- Sm(SeO3)Cl in Pnma, Mg atom occupying a Sm lattice site: r2SCAN with HSE06 band edges (remark: further charges may be stable) 300 K emission peak width (FWHM) for capture of a CBM electron by the 0 charge state 0.70 eV